DFT results

- gas-phase reaction between Al(C$_{2}$H$_{5}$)$_{3}$ and atomic Br yielding Al(C$_{2}$H$_{4}$)(C$_{2}$H$_{5}$)$_{2}$ and HBr by abstraction: ωB97X-D3(BJ) q_Al (Hirshfeld, product 1) 0.48 e, length of the new bromine–hydrogen bond in the second reaction product 1.42 Å, Br–H Mayer bond order in the second product (new bond) 0.99, charge on the bromine centre in the second product by Hirshfeld partitioning -0.10 e